First-principles data

1. Al(C2H5)2Cp adsorbed on Al-terminated NiAl(100): RPBE//rev-vdW-DF2 (remark: the same calculation in rev-vdW-DF2 missed its lab check; an adsorbate's ring lies on the surface, and has nearly left its metal) formation energy (against Al(C2H5)2Cp(g)) -1.11 eV, formation energy referenced to solid Al and gas-phase CH4 and H2 8.63 eV
2. the gas-phase protolysis TiCpCl3 + N2H4 → Ti(NH2NH)CpCl2 + HCl: ωB97X-D3(BJ) entropy of the singlet transition state for step 1 of 2 relative to the separated reactants at 298 K and 1 bar -202.0 J/(mol K), ZPE correction to the TS enthalpy relative to the isolated reactants (singlet surface, step 1 of 2) 5.6 kJ/mol
3. amorphous Al2O3 film with TiN(001) top and bottom electrodes and 5.2 × 10¹⁴ cm⁻² of extra oxygen, added N atom (bonded to 1 Ti at 1.77 Å and 2 Al at 1.83 to 1.92 Å; 1.9 Å into the amorphous Al2O3 from the electrode's outer plane) at N on O's site (1.9 Å into the amorphous Al2O3 from the electrode's outer plane) in a stack: r2SCAN ΔSCF (remark: atoms' shifts narrowly missed their lab check; one small model of the interface; the stack has a lower, rebuilt form) N 1s XPS peak position in binding energy (EF = 0, calibrated to one measured peak) 395.21 eV, N 1s binding energy shift with respect to the average peak position within the electrode without the defect -2.08 eV
4. gaseous Ru(CO)3(OH2), name: aquatricarbonylruthenium: binary-encounter-Bethe (BEB) theory on G0W0 levels//ωB97X-D3(BJ) (remark: not checked against measurements) maximum total EI cross section 18.8 Å², energy of the electron-impact ionisation cross-section maximum 84 eV
5. gas-phase oxidative addition of HF to RhCl(CO) to form RhHClF(CO): ωB97M-V//ωB97X-D3(BJ) (remark: this method missed its lab check on activation energies) ΔH‡ (298 K, singlet path, vs. separated reactants) 59.0 kJ/mol
6. amorphous In-Ga-Zn oxide (In:Ga:Zn = 5:1:3), O atom (bonded to 4 In; 3.38 Å from the defect) at an O vacancy with one H 3.8 Å away (charge -1; as H on metal; the missing O was bonded to 1 Ga and 2 Zn; the metals nearest to the vacant site are In at 1.6 Å, In at 1.8 Å, Zn at 1.9 Å, Zn at 3.5 Å and In at 3.6 Å): LAK on r2SCAN geometries (remark: such values missed their lab check; a learned potential made the glass; it may ionize in a larger cell; metals trap two of the electrons, and in HSE06 such forms are almost never as stable as charge +1) electric quadrupole coupling constant C_Q of the O-17 nucleus 1.43 MHz
7. non-crystalline In–Ga–Zn oxide with [In]:[Ga]:[Zn] = 1:3:2, O atom (of a hydroxyl; neighbours Zn at 2.04 Å (which has 4 O), Ga at 2.13 Å (6 O), In at 2.47 Å (5 O); H at 0.971 Å; 0.97 Å from the defect) at interstitial H (charge -1; as a hydroxyl; nearest metals Zn at 2.4 Å, Ga at 2.4 Å, In at 2.7 Å, Zn at 2.8 Å and Zn at 2.8 Å): r2SCAN ΔSCF (remark: a learned potential made the glass; metals trap two of the electrons, and in HSE06 such forms are almost never as stable as charge +1; without the cell's charged background, about 0.2 eV higher per unit of positive charge) EB(O 1s) − ⟨EB(O 1s, defect-free film)⟩ 1.12 eV
8. C_O with added H near the a-Al2O3/a-InGaZnO4 interface, 6.3 Å from interface 2 on the amorphous InGaZnO4 side: DFT (r2SCAN) (remark: one site in one model; the defect moves or rebonds away from this site; an unsure charge correction; its depth differs with its charge; the passivant doesn't stay bonded at the defect; includes a wider rearrangement of the stack; not checked against measurements) energy to release H to an interstitial site 4.7 Å into amorphous InGaZnO4, Fermi level at the VBM of amorphous InGaZnO4 -0.99 eV, H binding energy relative to interstitial H 4.7 Å into a-InGaZnO4, positive if bound, EF at midgap of a-InGaZnO4 -0.99 eV, H dissociation energy to interstitial H 4.7 Å into a-InGaZnO4, EF at the CBM of a-InGaZnO4 -0.99 eV
9. pristine β-Ga2O3(010), band of the torsion of CH3 bonded to Si (mixed with the rock of CH3 bonded to Si; one mode per cell) at the reacting site after the step SiMe3(NMe2) → SiMe3* + NMe2*, 1.4 nm² per periodic cell: rev-vdW-DF2 (remark: such values missed their lab check in r2SCAN+rVV10; the product may have lower forms; less sure, as it couples to atoms that were held) harmonic frequency ω 307 1/cm
10. gaseous SeHBr, name: bromohydridoselenium: binary-encounter-Bethe (BEB) theory on Hartree-Fock orbitals with an ωB97M-V threshold (remark: this method missed its lab check) maximum total EI cross section 8.61 Å²
11. Mo migration along the Ti-terminated Ir(111)/TiN(111) coincidence interface, lattices matched 16:13 by surface cells, in-plane rotation 13.9°, TiN lattice strained to fit by 0.8% and 0.8%: DFT (r2SCAN) (remark: this method missed its lab check; an idealized interface; metastable, as the host can rebuild around the defect) relative energy of the substitutional Mo–vacancy pair on Ir sites, referenced to the most stable Mo state there 1.22 eV
12. bare Ge(100), with buckled dimers (p(2×2)), Zr atom (bonded to 4 N, and to 2 Ge of the surface) of intact adsorbed Zr(NMe2)4, coverage 0.78 per nm²: r2SCAN+rVV10 d_min(Zr–N) 2.05 Å, maximum Zr–N bond length 2.37 Å, d_min(Zr_ads–Ge_surf) 3.11 Å, longest adsorbate–surface Zr–Ge bond 3.12 Å, height above the topmost non-hydrogen atom of the adsorbate-free surface 1.9 Å
13. bare (-111) surface of monoclinic ZrO2, Ga atom (bonded to 3 C, and to O of the surface) of intact adsorbed GaEt3, at a coverage of 0.75/nm²: HSE06 ΔSCF on r2SCAN+rVV10 geometries (remark: not checked against measurements) Ga 2p3/2 XPS binding-energy shift referenced to Ga bonded to 3 C in gaseous Ga(C2H5)3 -1.86 eV
14. Ti(CH2)(CH3)* → Ti(CH3)* + CH2* on Si/Ti-terminated Ti5Si3(0001): optB88-vdW//rev-vdW-DF2 (remark: the same calculation in rev-vdW-DF2 missed its lab check; the program warned about an electronic state) ETS − EIS, with the adsorbed reactant as initial state 0.05 eV
15. t-HfO2 (P42/nmc) co-doped on the anion sublattice with 1.56% N and 1.56% H, no external stress, supercell composition Hf32O62NH: hybrid DFT (HSE06) (remark: the same calculation in r2SCAN+rVV10 missed its lab check; functionals disagree widely) mean static k value at fixed strain 90.0, minimum principal value of the static relative permittivity tensor at fixed strain 17.7, intermediate principal clamped static permittivity ε^S 114.4, largest principal static dielectric constant at fixed strain 138.0
16. clean Ag(111), ordered monolayer of the sulfonic acid C4H10O3S (R-SO3H → RSO3* + ½ H2, R = butyl), coverage 3.47 molecules nm⁻², 1 per surface cell: BEEF-vdW on rev-vdW-DF2 geometries (remark: this kind of calculation missed its lab check; such changes were mostly too negative) ΔWF upon coating -0.55 eV